Computed values

We ran transition-state theory on optB88-vdW//r²SCAN+rVV10 on the reaction O-H* + Ru(EtCp)(NC4H4) → O-Ru(EtCp)* + pyrrole (Ru(EtCp)(NC4H4) = (ethylcyclopentadienyl)(pyrrolyl)ruthenium) at a full inhibitor layer of bis(dimethylamino)dimethylsilane (bound by SiMe2(NMe2)2 + H* → SiC4H12N* + C2H7N; 2.1 per nm²), less one molecule per cell, on non-crystalline SiO₂ with 4.1 surface OH groups per square nanometer (cell footprint 1.45 nm², gas pressure set to 10 Pa) (remark: not checked against measurements; no saddle was found; one patch of a glass that a learned potential made; the products lie above the transition state; the reference layer relaxed to a lower form; the slab has a lower form; with estimated vibrations) and found that its log10 of the net rate per site in s⁻¹ at 150 °C, for this reaction in the absence of competing ones is -7.3, its log10 of the net rate per site in s⁻¹ at 250 °C, for this reaction in the absence of competing ones is -4.2 and its log10 of the net rate per site in s⁻¹ at 350 °C, for this reaction in the absence of competing ones is -3.0.